Calculated properties

PET-OMAD-S+D3(BJ) (machine-learned potential) gives tetragonal ordered CaSe0.8Te0.2 (I4/m) a bulk modulus of 52 GPa.